Calculated properties

According to DFT-HSE06, Cd2 In1 Na1 Te4 [I-42m, No. 121] has a net spin moment of 0.00 μ_B/atom. At the r2SCAN+U level, F1 Fe6 O7 [Cm, No. 8] shows a net spin moment of 0.64 μ_B/atom. According to DFT-r2SCAN, Th(SeO3)2 [Pnnm] has a net spin moment of 0.00 μ_B/atom. According to DFT-r2SCAN, Ni1 Se1 [P4/nmm, No. 129] has a net spin moment of 0.00 μ_B/atom.